Calculated properties

WBO3 (R-3c), double counting: following, kelvin: 600 by r²SCAN+DMFT at 600 K → smaller of the magnetic-ion shares of the valence and conduction band edge states in DMFT, taken as 0 when no gap exists or a wide band sets it 86 %
corundum-type chromium sesquioxide, double counting: following, kelvin: 600 by r²SCAN+DMFT at 600 K → smaller of the magnetic-ion shares of the valence and conduction band edge states in DMFT, taken as 0 when no gap exists or a wide band sets it 80 %
Ti4O5 (I4/m), j: 0.9, double counting: following, kelvin: 600 by r²SCAN+DMFT at 600 K with J = 0.9 eV → smaller of the magnetic-ion shares of the valence and conduction band edge states in DMFT, taken as 0 when no gap exists or a wide band sets it 0.00 %
Ti2O3 (Pbcn), double counting: following, kelvin: 600 by r²SCAN+DMFT at 600 K → smaller of the magnetic-ion shares of the valence and conduction band edge states in DMFT, taken as 0 when no gap exists or a wide band sets it 0.00 %